DFT results

Crystal	Space group	Case	Functional	Mean NN distance [Å]	Vertical distance between the film's topmost and bottommost nuclei [Å]	Shortest interatomic contact [Å]
zinc-blende cadmium sulphide(110) surface	-	16.8 Å slab	PBE	2.526	14.95	2.478
AlGaPSb(11-20) surface	R3m	8.3 Å slab	PBE	2.448	7.328	2.348